Calculated properties

amorphous Si3N4 with one added Rh atom, electron chemical potential at midgap by PBEsol on r2SCAN geometries (remark: not checked against measurements; a learned potential made the glass; no lower charge was tried; the guest binds to a flaw of the glass in some cells; this method may prefer other sites) -> lowest-energy charge state -1 e
HCO on the Si-terminated (110) surface of Mo3Si by rev-vdW-DF2 (remark: this method missed its lab check) -> E_form (ref. CH4(g), H2O(g), H2(g)) 1.50 eV
amorphous 1:2:1 indium-gallium-zinc oxide, Ga atom (neighbours O at 1.84, 1.85 and 1.88 Å; H at 1.56 Å; nearest metal Ga at 3.09 Å; 1.56 Å from the defect) at an O vacancy holding one H (charge -1; as H on metal; the missing O was bonded to 1 In, 1 Ga and 1 Zn; nearest metals Ga at 1.7 Å, In at 2.1 Å, Zn at 2.5 Å, Ga at 2.9 Å and Ga at 3.1 Å) by LAK ΔSCF on r2SCAN geometries (remark: not checked against measurements; a learned potential made the glass; it may ionize in a larger cell; metals trap two of the electrons, and in HSE06 such forms are almost never as stable as charge +1; without the cell's charged background, about 0.2 eV higher per unit of positive charge) -> Ga 2p XPS binding energy shift vs. the mean over Ga atoms in the defect-free film -0.34 eV
Zr adatom on free-standing 1L 1H-MoS2 with one top-face S atom exchanged for O by rev-vdW-DF2 on r2SCAN+rVV10 geometries (remark: the same calculation in r2SCAN+rVV10 missed its lab check; a lower state that displaces an atom of the sheet isn't counted) -> binding energy at the most stable site, relative to the free atom (positive = bound) 4.46 eV, energy at the most stable site relative to an adatom on the pristine sheet -1.06 eV
a-SiO2 slab with 4.1 surface OH per nm², MoO2Br2 adsorbed on a full inhibitor layer of bis(dimethylamino)dimethylsilane (bound by SiMe2(NMe2)2 + H* → SiC4H12N* + C2H7N; 2.1 per nm²), less one molecule per cell,, in-plane cell area 1.45 nm² by transition-state theory on optB88-vdW//r2SCAN+rVV10 (remark: not checked against measurements; one patch of a glass that a learned potential made; the reference layer relaxed to a lower form; the slab has a lower form; with estimated vibrations) -> Arrhenius activation energy for molecular desorption (400 °C) 0.76 eV, log10(k_des/s⁻¹) for molecular desorption at 250 °C 10.5, log10(k_des/s⁻¹) for molecular desorption at 400 °C 12.2, log10(k_des/s⁻¹) for molecular desorption at 550 °C 13.2
CH2NH adsorbate on the Al/Ni-terminated NiAl(110) facet by rev-vdW-DF2 (remark: this method missed its lab check) -> binding energy to the surface (negative if bound) -1.18 eV, E_form (ref. CH4(g), NH3(g), H2(g)) 1.22 eV
bare m-HfO2(001) surface, surface Hf atom (bonded to 4 O, and to Br of the adsorbate; 0.8 Å below the adsorbate-free surface's top heavy atom) beside reacted HBr (split into Br (on Hf) and H (on O)), 0.95 nm⁻² coverage by HSE06 ΔSCF on r2SCAN+rVV10 geometries (remark: its lab check passed, but had no case like this; the surface is metastable, as it has a lower form; its calibration, in a metal, may not carry over; other products may be lower; less sure for a transition metal in a compound) -> hafnium 4f7/2 ionisation energy referred to the adsorbate-free surface's vacuum level after calibration against a single measured line 22.03 eV
bare (111)-oriented iridium surface, C atom (in C4CrO4; bonded to O and Cr, and to Ir of the surface) of reacted Cr(CO)6 (split into C4CrO4 (on Ir) and 2 × CO (on Ir)), 0.98 nm⁻² coverage by RPBE ΔSCF on r2SCAN+rVV10 geometries (remark: not checked against measurements; other products may be lower) -> C 1s CLS with the bare substrate's work function added, vs. gaseous Cr(CO)6 (C site bonded to O and Cr) -2.64 eV
zinc-blende GaAs (F-43m), N on As's site next to a vacancy of As, charge +1, atom: N with 4 Ga at 1.97 to 2.11 Å, part of the defect by DFT (r2SCAN) -> ground-state partial charge on nitrogen from Bader analysis -1.34 e
aluminum-doped Si3Ge (P-4m2) containing 2.5×10²⁰ cm⁻³ of substitutional Al_Ge (2.08% of that sublattice), chemically ordered alloy, periodic neutral impurities, r2SCAN lattice of the undoped host, spin-orbit coupling neglected by DFT (r2SCAN) (remark: not checked against measurements) -> host-core-aligned shift of the valence band maximum (VBM) with doping 0.054 eV, valence-band-edge spectral weight after doping 93 %, Al-projected weight of the valence-band edge 1.6 %, change in CBM energy due to doping, with the host atom cores as reference 0.026 eV, spectral weight PKm(k) of the conduction band edge state 99 %, percentage contribution of aluminum to the conduction band minimum (CBM) 0.4 %
O_3≡Si• defect near the SiO2/Si(001) interface (model 2), 2.6 Å into the amorphous SiO2 from interface 1, total charge 0, reaction: Si-H + HF → Si-F + H2 by r2SCAN+rVV10 (remark: one path at one site in one model; not checked against measurements) -> reactant-state energy measured from the neutral passivated site and a gas-phase HF molecule at infinite separation -0.39 eV, energy of the activated complex (ref. charge-neutral passivated site alone and free HF) 1.12 eV, energy of the reaction end point, taking the isolated charge-neutral passivated site plus HF(g) as zero -1.67 eV, total-energy change from separated reactants to separated products -1.57 eV
oxygen vacancy in amorphous mixed In–Ga oxide, metal ratio In:Ga = 1:5, N = 180 atoms, sample 1 by HISS (remark: a learned potential made the glass; not checked against measurements) -> (+2/0) charge transition level below the conduction band minimum, between the most stable site of each charge state 0.27 eV
amorphous 5:1:3 indium-gallium-zinc oxide, In atom (bonded to 5 O; 2.52 Å from the defect) at interstitial H (charge -1; as a hydroxyl; nearest metals Zn at 2.4 Å, Zn at 2.5 Å, In at 2.5 Å, In at 2.9 Å and In at 3.3 Å) by DFT (r2SCAN) (remark: not checked against measurements; a learned potential made the glass; it may ionize in a larger cell; metals trap two of the electrons, and in HSE06 such forms are almost never as stable as charge +1; includes a lasting rearrangement of the glass; without the cell's charged background, about 0.2 eV higher per unit of positive charge; with the core hole its sign may differ) -> initial-state contribution to the In 1s binding energy shift from the average over In atoms in the defect-free film 0.38 eV, change in the atom's initial-state In 1s binding energy on introducing the defect 0.21 eV
amorphous TiO2 with 4.1 OH per nm², reaction [C4H9O3P]H* + MoCl5 → [C4H9O3P]MoCl4* + HCl at a full inhibitor layer of butylphosphonic acid (bound by BuPO3H2 + OH* → PC4H10O3* + H2O; 3.4 per nm²), less one molecule per cell,, 1.46 nm² cell, gas at 10 Pa by transition-state theory on r2SCAN+rVV10 (remark: not checked against measurements; from a constrained structure, not a true saddle; one patch of a glass that a learned potential made; the products lie above the transition state; the reference layer relaxed to a lower form; with estimated vibrations) -> log₁₀ of the net reaction rate per surface site (s⁻¹) at 250 °C, side reactions ignored 3.6, log₁₀ of the net reaction rate per surface site (s⁻¹) at 400 °C, side reactions ignored 2.5, log₁₀ of the net reaction rate per surface site (s⁻¹) at 550 °C, side reactions ignored 1.8
bare TiN(100) versus amorphous SiO2 with 4.1 OH per nm², initial uptake of tricarbonyl(cycloheptatriene)molybdenum after the inhibitor (dimethylamino)trimethylsilane (100 Pa; a full layer wherever it stays), precursor at 10 Pa by transition-state theory on r2SCAN+rVV10 (no better than guessing on published processes) (remark: this method missed its lab check on sticking probabilities; first steps on ideal surfaces, not a film's selectivity; one patch of a glass that a learned potential made; the slab has a lower form; this approach missed its lab check on selectivity; uptake on SiO2 is rough; uptake on TiN(100) may be too high) -> base-10 logarithm of the TiN(100)-to-SiO2 uptake rate ratio at 150 °C 26.5, base-10 logarithm of the TiN(100)-to-SiO2 uptake rate ratio at 250 °C 22.5
Ti-substituted Al site in an a-Al2O3 stack with TiN(001) electrodes on both sides and 5.2 more O per square nanometre, distance to the outermost electrode plane 2.2 Å, interface 1, neighbours: 1 N, 5 O, sheet density 8.6×10¹³ cm⁻² by DFT-PBEsol (remark: one site in one model) -> electrons donated by the defect to the electrode (Bader) 0.25, Q_Bader(Ti) 2.18 e
regular silicon-oxygen bond near the interface of amorphous SiO2 on amorphous InGaZnO4, 0.1 Å into the amorphous InGaZnO4 from interface 2, total charge 0, reaction: Si-O + H2 → Si-H + H-O by r2SCAN+rVV10 (remark: one path at one site in one model; an end point may not be fully relaxed; more than one step, with one saddle converged; the path dips below its end; the products have a lower arrangement; not checked against measurements) -> reverse activation energy 0.53 eV
platinum dialuminide (PtAl2) (Fm-3m), Al_i center, in an interstitial hole (non-split), lowest formation energy among the sites found by DFT (r2SCAN) -> relaxation volume in a 96-site supercell 6.5 Å3, Q_Bader(Al_i) 1.71 e
wurtzite gallium nitride (P6_3mc), H_i-Sc_Ga associate, charge -1, Cs symmetry, local vibrational mode: the highest of 4, mainly a stretch of Sc-H by PBEsol at r2SCAN's lattice -> harmonic frequency 1582 cm-1
ionizing electron–HfCl4(CO) collision in the gas phase that yields the HfCl4 cation, a neutral CO fragment and 2 free electrons by PBE0-D3(BJ)//ωB97X-D3(BJ) (remark: not checked against measurements) -> reaction threshold energy from thermochemistry at 0 K 11.51 eV
rutile TiO2 with 2 Ti replaced by Ga and 1 oxygen vacancy in a supercell of 8 formula units, most energetically favorable configuration examined, (101) film epitaxially constrained to the IrO2 lattice, symmetry P1, ideal rutile parent-cell axes by r2SCAN+rVV10 (remark: this method missed its lab check; for one orientation of the dopants; r2SCAN+rVV10 missed a lab check of how strain shifts anatase's soft mode; undoped rutile TiO2 comes out much too soft) -> soft TO mode frequency for E ∥ a 68 cm-1, frequency of the b-polarised soft phonon 68 cm-1, ω_soft (E ∥ c) 143 cm-1, soft-mode fraction of the ionic dielectric tensor component ε_ion,aa 0.15, relative contribution of the soft mode to the lattice dielectric constant along b 0.12, fractional soft-mode contribution to ε_ion along c 0.19
V_O defect in the interface region of Al2O3 on GaN(0001), amorphous Al2O3 on GaN(0001) (Ga face), interface no. 1, 3.1 Å from the interface into the Al2O3, site with 3 Al nearest neighbours by hybrid DFT (HSE06) (remark: one site in one model; a metastable level; not converged with the cell's size; a lower structure may be missing; this method missed its lab check) -> Et − Ev (+2/+1), GaN 2.88 eV, E_CBM(GaN) − ε(+2/+1) 0.33 eV, ε(+2/+1) − E_VBM, a-Al2O3 3.63 eV, EC − Et (+2/+1, a-Al2O3) 1.81 eV
reaction CCHC* → CHC* + C* on Ru(0001) precovered with 3.9 CN per nm², slab cell with a surface area of 1.02 nm² by rev-vdW-DF2 (remark: this method missed its lab check on clean surfaces' barriers) -> reverse activation barrier from the separately adsorbed products 0.91 eV, transition-state energy relative to that on the clean surface, both referenced to the gas phase 0.73 eV
[1-100](11-25) STGB of hcp Ti by RPBE (remark: not checked against measurements; a lower structure may exist; the work of separation may be too high; may not be converged; may depend on the cell's size; the boundary is a wide layer) -> separation energy 3.32 J/m^2
the gas-phase ion-pair formation e⁻ + Si(NEt2)2 → Si(NEt2)⁻ + NEt2⁺ (rearranged) + e⁻ by PBE0-D3(BJ)//ωB97X-D3(BJ) (remark: not checked against measurements; a ground state's spin is unsure) -> reaction threshold energy from thermochemistry at 0 K 8.23 eV
an O vacancy with added NH near the interface of amorphous Al2O3 on amorphous InGaZnO4, 2.4 Å into the amorphous InGaZnO4 from interface 1 by TASK (remark: one site in one model; a metastable level in HSE06; the glass itself may hold the carrier; the same calculation in HSE06 missed its lab check) -> ε(+2/+1) − E_VBM, a-InGaZnO4 0.14 eV
gas-phase reaction ReO3(OtBu) → ReO3 + OtBu by CCSD(T)//PBE0-D3(BJ) (remark: not checked against measurements) -> BDE at 298 K 422.7 kJ mol⁻¹
interstitial F at the C54-TiSi2(001)/Ti-terminated TiN(111) coincidence interface, 1.38 nm² per solute atom, 7:19 coincidence of surface unit cells, 4.2° in-plane rotation, strain in TiN of -3.1% and -3.6%, a-axis shortest and c-axis longest by DFT (r2SCAN) (remark: not checked against measurements; an idealized interface, with no sites tried inside the TiN; may not be fully relaxed; the host has moments that may be an artifact; the interface was relaxed in a higher electronic state; the conductor would break within itself first) -> free-surface segregation energy from an interstitial site in bulk TiSi2 (negative if bound), solute on the TiSi2 fracture surface -4.66 eV
3C-SiC (F-43m), vacancy of C next to a vacancy of C, in its lowest form at each charge by hybrid DFT (HSE06) (remark: not checked against measurements) -> ΔEf (q = +2, EF = E_VBM) at a hydrostatic volume change ΔV/V0 = -1.5% -64 meV, ΔEf (q = +2, EF = E_VBM) at a hydrostatic volume change ΔV/V0 = +1.5% 42 meV, change in defect formation energy at -2% biaxial strain in the (001) plane, most favorable orientation, charge state +2, Fermi level at the VBM -148 meV, change in defect formation energy at +2% biaxial strain in the (001) plane, most favorable orientation, charge state +2, Fermi level at the VBM 244 meV, E_form(ε = -1%) − E_form(ε = 0), uniaxial σ ∥ [110], q = +2, EF = EV, lowest-energy orientation -14 meV, E_form(ε = +1%) − E_form(ε = 0), uniaxial σ ∥ [110], q = +2, EF = EV, lowest-energy orientation -46 meV
amorphous Al2O3 surface with OH at an areal density of 7.2 nm⁻², N atom (in C10H31N5Ta; bonded to 2 C and Ta; one of 4 alike) of reacted Ta(NMe2)5 (turned into C10H31N5Ta (with H from the slab, on O)), 0.45 nm⁻² coverage by r2SCAN+rVV10 (remark: one small patch, and a learned potential made the glass; the surface is metastable, as it has a lower form; other products may be lower) -> interatomic distance between bonded N and C atoms 1.45 Å, interatomic distance between bonded N and Ta atoms 2.02 Å, vertical position with respect to the top non-H surface atom prior to adsorption 1.6 Å
HfI4 on clean Cu2O(111), adsorbed as the whole molecule, 0.81 per square nanometre by rev-vdW-DF2//r2SCAN+rVV10 (remark: not checked against measurements; partly dissociated, with a bond stretched by over 18%; the surface is metastable, as it has a lower form; at best metastable, as a reacted form is lower in r2SCAN+rVV10; a bond of the surface opens) -> ΔE_ads (negative means binding) -4.59 eV
O_i in a-In-Zn-O (In:Zn = 5:1), site that at defect charge 0 hosts a peroxo group, with two O–In bonds of 2.16 and 2.24 Å from one O and two of 2.16 and 2.28 Å from the other by hybrid DFT (HSE06) (remark: a learned potential made the glass; not checked against measurements, and a related check on crystals missed; the RPA puts such levels lower in energy; one site in one model; includes a lasting rearrangement of the glass) -> transition level ε(0/-2) measured down from the CBM 0.34 eV